Calculated properties

Crystal; Space group; System; Functional; Remark; Result
bare Ru(0001) surface; -; O atom (bonded to H and C, and to Ru of the surface) of intact adsorbed BuOH, adsorbed at an areal density of 0.99/nm²; r2SCAN on r2SCAN+rVV10 geometries; -; "ground-state partial charge on O from Bader analysis -1.18 e; O Bader charge (core-hole state, incl. hole charge) -0.86 e; increase in the adsorbate's Bader electron population with the core hole (an overestimate of the charge transfer) 0.50"
Ni(iPr-dad) adsorbed on Ni-terminated δ-Ni2Si(100) (axes b < a < c); -; iPr-dad: 1,4-diisopropyl-1,4-diazabutadiene; r2SCAN+rVV10//rev-vdW-DF2; the same calculation in rev-vdW-DF2 missed its lab check; formation energy relative to Ni(s), CH4(g), NH3(g) and H2(g) 6.33 eV
wurtzite GaN doped with 8.33% In on the cation sites; -; zero stress, one Ga44In4N48 SQS supercell, coherent switching path through the planar layered-hexagonal structure; PBEsol; "the same calculation in r2SCAN+rVV10 missed its lab check; real films switch at far lower fields"; "E_c (intrinsic, max. path slope, forward) 38.0 MV/cm; E_c (intrinsic, max. path slope, backward) 37.9 MV/cm"
decomposition of surface-bound CH2NH2 to surface-bound CH2NH and hydrogen adatom on Ir(111); -; -; harmonic transition-state theory on RPBE//rev-vdW-DF2; -; "200 °C forward rate constant, log10(k/s⁻¹) 1.2; 300 °C forward rate constant, log10(k/s⁻¹) 3.3; 400 °C forward rate constant, log10(k/s⁻¹) 4.7; lg(k_rev/s⁻¹) at 300 °C, site-normalised, unit coverages 4.5"
gas-phase dissociative electron attachment e⁻ + SnMe(NMe2) → SnMe + NMe2⁻; -; -; ωB97M-V//ωB97X-D3(BJ); not checked against measurements; thermodynamic energy threshold E_thr at 0 K 2.20 eV
a-Ta2O5 slab with 4.7 surface OH per nm²; -; (ethylcyclopentadienyl)(pyrrolyl)ruthenium adsorbed, 1.27 nm² supercell; optB88-vdW//r2SCAN+rVV10; "not checked against measurements; one patch of a glass that a learned potential made; the slab has a lower form"; molecular ΔE_ads (negative for binding) -2.13 eV
Ti5Si3 (pentatitanium trisilicide); P63/mcm; Si-site Na; r2SCAN; -; "local magnetic moment on Na 0.04 μB; relaxation volume ΔV_rel 9.1 Å³; minimum Na-Ti distance 2.68 angstrom; minimum Na-Si distance 2.95 angstrom"
zinc blende boron arsenide; -; interstitial H atom, neutral charge state, 1 unpaired electron, defect concentration 1 × 10²⁰ cm⁻³; HSE06 (partly with r2SCAN force constants) + T-matrix and Boltzmann transport; "the same calculation in r2SCAN missed its lab check; leaves out scattering by the defect's spin or reorientation; from a small supercell, whose images affect the defect strongly; rough, as an atom is too loosely held to be harmonic"; "mode-averaged phonon-defect scattering rate at 1.5 THz with only the interatomic force constants (IFCs) perturbed 0.25 ns⁻¹; mode-averaged phonon-defect scattering rate at 2 THz with only the interatomic force constants (IFCs) perturbed 0.92 ns⁻¹; mode-averaged phonon-defect scattering rate at 3 THz with only the interatomic force constants (IFCs) perturbed 9.1 ns⁻¹; mode-averaged phonon-defect scattering rate at 4 THz with only the interatomic force constants (IFCs) perturbed 89 ns⁻¹; mode-averaged phonon-defect scattering rate at 6 THz with only the interatomic force constants (IFCs) perturbed 40 ns⁻¹; mode-averaged phonon-defect scattering rate at 8 THz with only the interatomic force constants (IFCs) perturbed 27 ns⁻¹"
complex formation step NH2OH + [Fe(H2O)6]³⁺ ⇌ [Fe(NH2OH)(H2O)5]³⁺ + H2O in aqueous medium; -; ligand, in any protonation state: hydroxylamine; ωB97M-V/C-PCM//B3LYP-D4 with no outer waters; the same calculation in ωB97M-V/SMD missed its lab check; log₁₀ K_bind (25 °C) 10.6
elementary step SiCl2SiCl3* + * → SiCl3* + SiCl2* on Si-terminated Mo3Si(110); -; -; rev-vdW-DF2; not checked against measurements; reaction energy E_rxn, non-interacting separate adsorbates -0.58 eV
[NbO(O2)2(OH)]2- (solvent: water); -; "roughly pentagonal pyramidal, singlet, ligand bound by 4 O; ligand, in any protonation state: peroxide"; B3LYP-D4/C-PCM with no outer waters; -; "shortest Nb–O(ligand) bond length 2.017 angstrom; longest bond length from Nb to the ligand's O 2.026 Å; bond distance between niobium and the oxo oxygen 1.766 angstrom; Nb–OH bond length 2.042 angstrom"
O vacancy near the interface of m-HfO2(001) on a-SiO2; -; 6.0 Å into the amorphous SiO2 from interface 1, total charge 0, reaction: Si-Si + H2 → Si-H + H-Si; HISS + transition-state theory with a kT/h prefactor; "one path at one site in one model; an end point may not be fully relaxed; not checked against measurements"; "common logarithm of the zero-point-corrected back-reaction rate in s⁻¹ at 125 °C -20.3; common logarithm of the zero-point-corrected back-reaction rate in s⁻¹ at 400 °C -6.5"
fluorite calcium fluoride; -; Ca-site Ti, μ_i = μ_i(pure element) for every species; rev-vdW-DF2 with HSE06 band edges; not checked against measurements; "defect formation enthalpy with the Fermi energy at midgap 2.42 eV; equilibrium charge state for a mid-gap Fermi level 1 e"
amorphous InGaZnO4 with a low mass density of 4.75 g cm⁻³; -; "Ga atom (bonded to 4 O; 3.51 Å from the defect) at an O vacancy (charge 0; the missing O was bonded to 2 Ga and 1 Zn; nearest metals Zn at 1.3 Å, Ga at 1.6 Å, Ga at 1.7 Å, Ga at 3.5 Å and In at 3.8 Å)"; LAK on r2SCAN geometries; "such values missed their lab check; a learned potential made the glass; the sign means little, as η is near 1"; C_Q(⁷¹Ga) 11.6 MHz
V_N near the Si3N4/Al0.25Ga0.75N interface on the polar faces of Al0.25Ga0.75N; -; 2.3 Å from the N-face Al0.25Ga0.75N (000-1) interface (interface 2) into the amorphous Si3N4, bonded to 3 Si, E_F at the Al0.25Ga0.75N VBM, N2-molecule reservoir; r2SCAN; "one site in one model; the defect moves or rebonds away from this site; a lower state of another sort isn't counted; not converged with the cell's size; not checked against measurements"; ΔH_f (q = +2) -0.87 eV
alpha-Al2O3; R-3c; Y on Al's site next to interstitial H, charge -1, C3 symmetry, local vibrational mode: the highest of 2, an asymmetric Al-H-Y stretch; RPBE at r2SCAN's lattice; rough, as the stretch pulls hard on its neighbours; harmonic wavenumber 2442 cm-1